First-principles data

compound & space group & system & theory & remark & result \\
\hline
BaCaCdSb2 & Cmc21 & - & HSE06 & - & calculated smallest direct gap 1.075 eV \\
trigonal CoSe & P-3m1, no. 164 & Co_{i}^{×} center, periodic cell with 36 atoms & r2SCAN+rVV10 & doubtful: the result may have an error that comes from the set-up or the analysis & largest shift of a host atom 2.177 Å \\
trigonal Al2AgAu2Ca (11-20) & P-3m1, no. 164 & 6.6 Å thick film & PBEsol & - & work function 4.21 eV \\
BaBiSb & C2/c & - & HSE06 & - & bulk modulus 41 GPa \\
rhombohedral In2Mg2Ca2Ba & R-3m, no. 166 & Sn_{In} center, 1 of 8 replaced & HSE06 & - & density of states within about 0.4 eV of the Fermi level 0.342 states/eV per atom \\
orthorhombic Al5Zn2Ba & Immm, no. 71 & - & PBEsol & - & elastic Debye temperature 381.4 K \\
rhombohedral Sn4MgTe5 (11-20) & R-3m, no. 166 & 8.8 Å thick film & SCAN+rVV10 & - & electron affinity 3.94 eV \\
BiMgCa & - & (100) surface slab, thickness t ≈ 9 Å (ordered-cell indices), Ba substitution at the outermost Ca sites & rMS-RPBEl & - & work function 2.97 eV \\